triclinic Sr₁₆CuCo₇Mo₈O₄₈ (space group P1̄, triclinic) by r²SCAN+U → volume per atom 12 Å3/atom